DFT results

## monocation [TiF3(H2O)3]⁺ in water solution, distorted coordination octahedron, total spin 0
ωB97M-V/SMD//B3LYP-D4 with no outer waters results
WBO(Ti–F): 0.88
Ti–O_w Wiberg bond index (min): 0.34
maximum Ti–OH₂ Wiberg bond index: 0.36